## near-interface O interstitial in SiO₂/Si(110), 3.2 Å into the amorphous SiO2 from interface 1, bonded to 2 Si at charge 0, bonded to 1 H + 1 Si at charge -2
HSE06 results
remark: one site in one model; its rebonding leaves an atom further out short of a bond
net spin moment (charge state -1): 1 μB
length of the O atom's shortest bond, to H (charge state -1): 1.358 Å
intrinsic atomic orbital (IAO) charge of the O atom (charge state -1): -0.96 e
largest Hirshfeld spin of one atom, on Si (charge state -1): 0.52 μB

## N-decorated V_O near the interface between Al₂O₃ and GaN(0001), 1.1 Å into the amorphous Al2O3 from interface 2, the N face, (000-1), of GaN against Al2O3
HSE06 results
remark: one site in one model
net spin moment (charge state 0): 1 μB
length of the N atom's shortest bond, to Al (charge state 0): 1.848 Å
intrinsic atomic orbital (IAO) charge of the N atom (charge state 0): -0.75 e
largest Hirshfeld spin of one atom, on N (charge state 0): 0.72 μB